Computed values

formula	symmetry	case	method	remark	isotropic ²⁷Al hyperfine coupling a [MHz]	axial ²⁷Al hyperfine coupling b (A∥ = a + 2b) [MHz]
wurtzite aluminum nitride	P6$_{3}$mc	substitutional scandium impurity at the aluminum site neighboring a substitutional yttrium impurity at the aluminum site, charge -1, spin 1/2, about C1 symmetry, nucleus: Al with 4 N at 1.83 to 1.91 Å, 3.13 Å from the atom with the most spin	PBEsol on HSE06 geometries	the isotropic part lacks core polarization	26.3	0.72
alpha-alumina	R$\bar{3}$c	substitutional zinc impurity at the aluminum site neighboring a substitutional zinc impurity at the aluminum site, charge 0, spin 1, about Ci symmetry, nucleus: Al with 6 O at 1.84 to 2.00 Å, 1.85 Å from the atom with the most spin, mean of 2 alike	r²SCAN on HSE06 geometries	HSE06, which gave the structure, may spread the hole too far; the isotropic part lacks core polarization	-7.86	0.39